{"formula": "K3TlCr2O8", "sg": "P-3m1", "xc": "DFT-r2SCAN", "electric field gradient (EFG) V_zz at thallium nuclei [×10²¹ V/m²]": -12.2, "η_Q(Tl)": 0.00, "electric field gradient (EFG) V_zz at chromium nuclei [×10²¹ V/m²]": -0.96, "η_Q(Cr)": 0.00, "absolute value of eQV_zz/h at the chromium nucleus [MHz]": 3.49, "position of the highest-frequency peak in the chromium NQR spectrum [MHz]": 1.74}
{"formula": "Li8Hg2In", "sg": "R-3m", "xc": "DFT-r2SCAN", "width of the hyperbolic region [eV]": 0.00, "avg. Im ε_inter for λ from 800 to 2500 nm": 28}